First-principles data

Q: What does PBEsol give for AgCuRu (P3m1)?
A: The ΔE<sub>f</sub> is 0.34 eV/atom.

Q: What does PBE give for vacancy-ordered double perovskite rubidium hexachlorostannate(IV) (Fm-3m) (remark: doubtful: it includes the strain energy of another functional's geometry)?
A: The ΔE<sub>f</sub> is -1.52 eV/atom.
Experiment gives it a formation enthalpy of -1529 kJ/mol (single crystal, 298 K).

Task: estimate the PBEsol result for the Ti-Nb-Al compound TiNbAl<sub>2</sub> (I4/mmm).
Answer: ΔE<sub>f</sub> -0.39 eV/atom

Task: estimate the LDA+SOC result for TaVC2 (P-3m1).
Answer: ΔE<sub>f</sub> -0.21 eV/atom

Q: What does MACE-MPA-0 (machine-learned potential) give for calcite-type zinc(II) carbonate?
A: The ΔE<sub>f</sub> is -1.58 eV/atom.
In the lab, it shows a formation enthalpy of -194.2 kcal/mol (298 K).

Q: What does PBEsol give for half-Heusler LiAlSi?
A: The ΔE<sub>f</sub> is -0.20 eV/atom.

Q: What does LDA give for chalcopyrite silver thioaluminate (I-42d)?
A: The ΔE<sub>f</sub> is -0.84 eV/atom.

Task: estimate the PBEsol result for SrCd<sub>2</sub>Si<sub>2</sub> (strontium cadmium silicide) (I4/mmm).
Answer: ΔE<sub>f</sub> -0.25 eV/atom

Task: estimate the PBEsol result for VAlN2 (P-4m2).
Answer: ΔE<sub>f</sub> -0.97 eV/atom

Q: What does PBEsol give for YAg2Sn (Fm-3m)?
A: The ΔE<sub>f</sub> is -0.42 eV/atom.

Task: estimate the PET-OMat-S (machine-learned potential) result for β-strontium carbodiimide.
Answer: ΔE<sub>f</sub> -0.95 eV/atom
In the lab, SrCN2 (phase not stated) shows a formation enthalpy of -72.5 kcal/mol, or -0.786 eV/atom (298 K).

Q: What does r2SCAN+SOC give for the Pt-Cu compound PtCu<sub>2</sub> (I4/mmm) (remark: doubtful: it includes the strain energy of another functional's geometry)?
A: The ΔE<sub>f</sub> is -0.12 eV/atom.

Task: estimate the LAK result for the Ti-Ta-Ru compound TiTaRu<sub>2</sub> (P4/mmm) (remark: doubtful: it includes the strain energy of another functional's geometry).
Answer: ΔE<sub>f</sub> -0.65 eV/atom

Task: estimate the PBEsol result for In<sub>3</sub>P<sub>2</sub>As (I-4m2).
Answer: ΔE<sub>f</sub> -0.20 eV/atom

Task: estimate the SCAN result for MoVC<sub>2</sub> (molybdenum vanadium carbide) (R-3m) (remark: doubtful: it includes the strain energy of another functional's geometry).
Answer: ΔE<sub>f</sub> -0.19 eV/atom

Q: What does MACE-MPA-0 (machine-learned potential) give for WGeC2 (R3m)?
A: The ΔE<sub>f</sub> is 0.47 eV/atom.

Task: estimate the r2SCAN result for Ti<sub>2</sub>CGe MAX phase (P6<sub>3</sub>/mmc).
Answer: ΔE<sub>f</sub> -0.93 eV/atom

Q: What does PBEsol give for ordered Ta<sub>0.75</sub>Nb<sub>0.25</sub>C (Pm-3m)?
A: The ΔE<sub>f</sub> is -0.67 eV/atom.

Q: What does WC give for ordered AlAs<sub>0.25</sub>P<sub>0.75</sub> (P-43m) (remark: doubtful: it includes the strain energy of another functional's geometry)?
A: The ΔE<sub>f</sub> is -0.56 eV/atom.

Task: estimate the LDA result for the Ta-Ru-Rh-Al compound TaRuRhAl (P4mm) (remark: doubtful: it includes the strain energy of another functional's geometry).
Answer: ΔE<sub>f</sub> -0.67 eV/atom

Q: What does PET-OMAD-S (machine-learned potential) give for HfTi<sub>2</sub>N<sub>3</sub> (hafnium titanium nitride) (I4/mmm)?
A: The ΔE<sub>f</sub> is -1.94 eV/atom.

Task: estimate the SCAN result for AlYO<sub>3</sub> (aluminum yttrium oxide) (P3m1).
Answer: ΔE<sub>f</sub> -3.36 eV/atom
Measurements on AlYO3 (perovskite, Pnma) find a formation enthalpy of -1813.4 kJ/mol (298 K).

Q: What does PBEsol give for TaV<sub>2</sub>N<sub>3</sub> (tantalum vanadium nitride) (P-6m2)?
A: The ΔE<sub>f</sub> is -1.30 eV/atom.

Task: estimate the PBEsol result for Ta2RuCu (I4/mmm).
Answer: ΔE<sub>f</sub> -0.07 eV/atom